{"formula": "Sc2SbSe", "sg": "No. 187", "xc": "GGA-PBEsol", "Debye temperature derived from elastic moduli [K]": 341.6}
{"formula": "RuCoNiAl3", "sg": "No. 99", "case": "(110) in-plane biaxial strain of +2%, no out-of-plane cell relaxation", "xc": "GGA-PBEsol", "remark": "without LO-TO splitting", "top zone-centre optical mode [1/cm]": 364}
{"formula": "copper(II) stannate (CuSnO3)", "sg": "No. 51", "xc": "PBEsol+SOC", "average DOS within approximately ±0.4 eV of the Fermi level [states/eV per atom]": 0.437, "max. atomic spin moment ms [μB]": 0.566, "largest absolute orbital contribution to an atom's magnetic moment [μB]": 0.064}
{"formula": "GaAlAsSb", "sg": "R3m", "xc": "PET-OMat-S (machine-learned potential)", "Hill-averaged shear modulus GH [GPa]": 31.29, "Hill-averaged Young's modulus [GPa]": 78.42, "elastic tensor component C11 [GPa]": 97.95, "elastic tensor component C12 [GPa]": 32.06, "elastic tensor component C13 [GPa]": 26.95, "elastic tensor component C33 [GPa]": 108.9}